Ti5Al11 [P4mm, #99], Pb_Al (site 7 of 7), 1 in 22 by OFR2 (remark: doubtful: it includes the strain energy of another functional's geometry) → substitution energy 1.6 eV
Pt7In [Fm-3m], Pb substituting for In, 1 in 4 by optPBE-vdW → substitution energy 1.2 eV
SrZnC2N4 [P21/m], S substituting for N (site 2 of 3), 1 in 16 by HSE06 → substitution energy 2.2 eV
calcium monophosphide (CaP) [P-62m, #189], As_P (site 2 of 2), 1 in 36 by r²SCAN+SOC (remark: doubtful: it includes the strain energy of another functional's geometry) → substitution energy 0.0 eV